Calculated properties

optB88-vdW//rev-vdW-DF2 run on reaction Mo((CH3)3CN)2(N(CH3)2)2* → Mo(CH3C(CH2)(CH3)N)((CH3)3CN)(N(CH3)2)2* + H* on Mo(110) precovered with 3.4 C2H5 per nm², slab cell with a surface area of 1.75 nm² (remark: the same calculation in rev-vdW-DF2 missed its lab check on clean surfaces' barriers; the layer rearranges into a higher form than its reference, and a lower one may exist) finished: activation barrier from the adsorbed reactant = 0.85 eV, energy of the transition state relative to the gas-phase reactant = -1.73 eV, energy of the transition state less that on the clean surface, both relative to the gas = 2.09 eV
r2SCAN+rVV10//rev-vdW-DF2 run on bond scission step Si(CH₃)(OC(CF₃)(CHC(CF₃)(O)))(a) → SiOC(CF₃)(CHC(CF₃)(O))(a) + CH₃(a) on the Ru(0001) facet (remark: the same calculation in rev-vdW-DF2 missed its lab check) finished: activation barrier from the adsorbed reactant = 1.10 eV